Calculated properties

compound & space group & system & functional & compression modulus [GPa] \\
\hline
EuCo$_{4}$P$_{3}$ & P4/mmm & - & r2SCAN & 132 \\
AlScPt2Ga2 & P-3m1 & - & PET-MAD-S 1.6 (machine-learned potential) & 125 \\
Ba$_{4}$As$_{2}$S & Fd-3m & at the lattice parameters of Ba$_{4}$P$_{2}$S & PET-OMAD-S (machine-learned potential) & 34 \\
CrPt$_{2}$In & P4/mmm & - & r2SCAN & 174 \\
BaCd$_{2}$ & Cmmm & at the lattice parameters of BaAg$_{2}$ & PET-OMAD-S (machine-learned potential) & 35 \\
Hg$_{2}$Zn$_{3}$S$_{2}$Se$_{3}$ & Imm2 & - & PET-OMat-S (machine-learned potential) & 53 \\
H$_{5}$AsCl$_{2}$ & Imm2 & - & PBEsol+D3 & 19 \\
Al2PAs & R-3m & on the lattice of Ga2PAs & PBEsol & 83 \\
V$_{3}$C & Pnma & - & r2SCAN & 245 \\
Co$_{4}$Ni$_{5}$ & I4/mmm & - & SevenNet-0 (machine-learned potential) & 198 \\
KRb5Ag2Br4 & C2/m & - & PET-MAD-S 1.6 (machine-learned potential) & 10 \\
Y4TiP5 & I4/m & - & PET-OMat-S (machine-learned potential) & 90 \\
SrCa$_{2}$Te$_{3}$ & P-3m1 & - & PBEsol & 39 \\
Fe$_{2}$Co$_{5}$ & Immm & - & EAM (force field) & 161 \\
Ag$_{2}$B & P6$_{3}$/mmc & - & PBEsol & 128 \\
HgZnTe2 & P63mc & - & LDA & 50 \\
TiPt$_{2}$Al$_{5}$ & I4/mmm & - & MACE-MPA-0 (machine-learned potential) & 114 \\
FePS & P21/c & - & PBEsol & 185 \\
Zr$_{2}$Ge & P4/nmm & - & PBEsol & 126 \\
Mn$_{2}$GeIn & P4/mmm & - & LDA & 150 \\
UNi$_{5}$Al$_{2}$ & I4/mmm & - & MACE-MPA-0 (machine-learned potential) & 153 \\
Nb3Mo2Cu & P4/mmm & - & PBEsol & 210 \\
La$_{3}$Zn$_{4}$Si$_{2}$ & P-62m & at the lattice parameters of Sc$_{3}$Zn$_{4}$Si$_{2}$ & PBEsol & 180 \\
ZrV$_{2}$S & Cmcm & at the lattice parameters of ZrTi$_{2}$S & PBEsol & 114 \\